Computed values

diamond cubic Si, O–Al defect pair (O<sub>i</sub>–Al<sub>Si</sub>), charge -1, C1 but nearly Cs symmetry, local vibrational mode: the highest of 2, an asymmetric Si-O-Al stretch by r2SCAN meta-GGA → isotope shift of the harmonic wavenumber (¹⁸O in place of ¹⁶O at the defect's O) -50.4 cm-1, isotope shift of the harmonic wavenumber (³⁰Si in place of ²⁸Si at a Si 1.59 Å from the defect's O) -6.1 cm-1